Calculated properties

Crystal  Case  Method  Remark  Result
OH/H-terminated Si(100)-(2×1) (one of each per dimer, all OH on the same side of the dimer row)  reaction Si-H* + aniline → Si-NHPh* + H2, 1.18 nm² supercell  rev-vdW-DF2//r2SCAN+rVV10  not checked against measurements  reaction energy with the products still adsorbed, referenced to the separated reactants -0.40 eV; ΔE_rxn (separated reactants → separated products) -0.31 eV; reaction energy from the separated reactants to the separated products, with the surface annealed -0.51 eV; ΔE_des (gaseous product) 0.08 eV
elementary step CH2C(O)CHC(C)O* + * → CH2C(O)CC(C)O* + H* on Mo(321)  -  optB88-vdW//rev-vdW-DF2  not checked against measurements  Δ_rE for separately adsorbed species 0.12 eV
breakdown of SiI3CH3 already adsorbed on copper (111) into CH3* and SiI3*  -  rev-vdW-DF2  not checked against measurements  Δ_rE for separately adsorbed species -0.08 eV
β-Si3N4(0001) with 6.0 OH and 6.0 NH per nm²  reaction O-H* + Ru(dmpd)2 → O-Ru(dmpd)* + Hdmpd (Ru(dmpd)2 = bis(2,4-dimethylpentadienyl)ruthenium), 1.50 nm² cell  r2SCAN+rVV10  not checked against measurements; the slab has a lower form  reaction energy with the products still adsorbed, referenced to the separated reactants -0.39 eV; ΔE_rxn (separated reactants → separated products) 1.01 eV; reaction energy from the separated reactants to the separated products, with the surface annealed 0.82 eV; ΔE_des (gaseous product) 1.40 eV
methylated amorphous SiO2 (a model of SiOCH), with 2.8 Si-CH3 and 1.4 OH per nm², carrying the product of O-H* + Ru(PhEt)(Et-chd) → O-Ru(PhEt)(Et-chd·H)*  reaction Ru(PhEt)(Et-chd·H)* + H2 → RuH(PhEt)* + Et-chd·H2, 1.45 nm² supercell  r2SCAN+rVV10  not checked against measurements; one patch of a glass that a learned potential made; the slab may have a lower form  reaction energy with the products still adsorbed, referenced to the separated reactants -1.04 eV; ΔE_rxn (separated reactants → separated products) 0.29 eV; ΔE_des (gaseous product) 1.33 eV
clean Co(0001)  reaction MoCp2H2 → MoH(C5H5)2* + H* (MoCp2H2 = bis(cyclopentadienyl)dihydridomolybdenum), 0.84 nm² supercell  optB88-vdW//r2SCAN+rVV10  not checked against measurements  reaction energy with the products still adsorbed and the surface annealed, referenced to the separated reactants -1.91 eV
elementary step CH2C(O)CHCHC(CC)CC* + * → CH2C(O)CHCC(CC)CC* + H* on Ru(10-11)  -  RPBE//rev-vdW-DF2  not checked against measurements  Δ_rE for separately adsorbed species 0.25 eV
elementary step CH3CNHCH* + * → CH3CNHC* + H* on Rh(111)  -  RPBE//rev-vdW-DF2  not checked against measurements  Δ_rE for separately adsorbed species 0.19 eV
TiCl3* → TiCl2* + Cl* on the Al-terminated Al3Ti(110) surface  -  RPBE//rev-vdW-DF2  this method puts whole depositions too far uphill  Δ_rE for separately adsorbed species 0.18 eV
the reaction IrCp(CO)2* → IrCp(CO)* + CO* on Si-terminated IrSi(011) (axes b < a < c)  -  optB88-vdW//rev-vdW-DF2  this method puts whole depositions too far uphill  Δ_rE for separately adsorbed species -0.39 eV
transfer of one H atom from adsorbed cyclo[CH(CH2CH3)CH2CH2CH2CH2] to the surface, giving cyclo[C(CH2CH3)CH2CH2CH2CH2]*, on the silicon-terminated (111) facet of NiSi2  -  optB88-vdW//rev-vdW-DF2  not checked against measurements  Δ_rE for separately adsorbed species -0.22 eV
detachment of the CCHCHCHCH ring from Ir(cyclo[CCHCHCHCH])(C2H4)2* on Ir(211), with the ring and Ir(C2H4)2 both remaining adsorbed  -  r2SCAN+rVV10//rev-vdW-DF2  this method puts whole depositions too far uphill  Δ_rE for separately adsorbed species -0.10 eV
H-covered AlN(0001) surface  reaction In(CH3)3(g) + H* → In(CH3)2* + CH4(g) (exchange with a surface group; the molecule's C atom bonds to the surface group's H atom, and the rest of the molecule stays on the surface) at a surface Al atom, 3/4 ML H, 1.00 nm² supercell  r2SCAN+rVV10  not checked against measurements; other bonds change too  ΔE_rxn from the separated reactants to the separated products -3.18 eV
clean ZrN(100) surface  etch step Cl2(g) → 2 Cl (each on 1 Zr) (Cl2 breaking its Cl-Cl bond), 1.36 nm² surface cell  rev-vdW-DF2//r2SCAN+rVV10  not checked against measurements; its electronic state is in doubt  E(product) − E(separated reactants) -6.31 eV
the reaction Ti(CH3)2Cp2* + H* → Ti(CH3)2(Cp)* + CpH* on Si-terminated C54-TiSi2(111)  -  rev-vdW-DF2  this method puts whole depositions too far uphill  Δ_rE for separately adsorbed species 0.09 eV
clean W(110)  reaction HfCp2Me2 → Hf(C5H5)2Me* + Me* (HfCp2Me2 = bis(cyclopentadienyl)dimethylhafnium) at a full inhibitor layer of 3-hexyne (bound by hexyne → C6H9* + ½ H2; 3.4 per nm²), 1.48 nm² supercell  rev-vdW-DF2//r2SCAN+rVV10  not checked against measurements; a product has no bond to the surface, and might desorb  reaction energy with the products still adsorbed, referenced to the separated reactants 1.14 eV
hydroxylated α-Al2O3(0001) with 15.3 bridging OH/nm²  reaction O-SiMe3* + H2O → O-H* + SiMe3(OH) (inhibitor's displacement; following O-H* + SiMe3(NMe2) → O-SiMe3* + HNMe2; the grafted Si is bonded to one O of the surface), 1.37 nm² surface cell  RPBE//r2SCAN+rVV10  not checked against measurements; other bonds change too  ΔE_rxn from the separated reactants to the separated products -0.77 eV; product-complex energy relative to the separated reactants (products adsorbed, not yet desorbed) -0.88 eV; desorption energy of the volatile product 0.11 eV
bond scission step c-[C(CH3)(SiCl2)CHCHCHCH]* → c-[C(CH3)(SiCl)CHCHCHCH]* + Cl* on the Sc/Si termination of ScSi(010) (lattice constants c < a < b)  -  RPBE//rev-vdW-DF2  not checked against measurements; the program warned about an electronic state  Δ_rE for separately adsorbed species 0.36 eV